First-principles data

monoclinic hafnia, F–F defect pair (F_O–Fᵢ), charge +1, spin 1/2, on the O site with 3 Hf at a mean 2.08 Å, about C1 symmetry, nucleus: O with 1 F at 2.13 Å, 3 Hf at 2.16 to 2.22 Å and 1 O at 2.22 Å, with the most spin by r2SCAN on HSE06 geometries (remark: a lower, rearranged state exists) → ¹⁷O quadrupole coupling constant -10.3 MHz, Voronoi spin population of the atom 0.662 electrons
quartz (silica) (P3₂21), B–C defect pair (B_Si–C_O), charge -1, spin 1, about C1 symmetry, nucleus: O with 1 B at 1.47 Å and 1 Si at 1.57 Å, 2.5 Å from the atom with the most spin by r2SCAN on HSE06 geometries → ¹⁷O quadrupole coupling constant -5.68 MHz, Voronoi spin population of the atom 0.031 electrons